Calculated properties

methyl-terminated amorphous SiO$_2$ with residual OH (2.8 Si-CH$_3$ and 1.4 OH per nm²), a model of SiOCH, reaction O-H* + MoOCl4 → O-MoOCl3* + HCl, 1.45 nm² cell by r²SCAN+rVV10 (remark: one patch of a glass that a learned potential made; the slab may have a lower form) -> Mo–O bond length of the newly formed bond in the product 1.86 Å
wurtzite GaN co-doped with Sr (12.5% of cation sites) and Hf (12.5% of cation sites), stress-free, one quasi-random Ga36Sr6Hf6N48 cell, single domain by DFT (r2SCAN) (remark: the same calculation in r2SCAN+rVV10 missed its lab check) -> piezoelectric coefficient d$_{33}$ 5.4 pm/V, piezoelectric coefficient d$_{31}$ -2.6 pm/V, piezoelectric coefficient d$_{15}$ -4.1 pm/V, effective thin-film piezoelectric constant d33,f, clamped in plane, along c 3.42 pm/V